First-principles data

crystal	space group	theory	remark	result
O3W	P-421m, #113	r2SCAN	-	energy per atom referenced to the P4/ncc structure -0.990 meV atom⁻¹
spinel In2MgSe4	-	PW91	doubtful: it includes the strain energy of another functional's geometry	E_form -0.77 eV/atom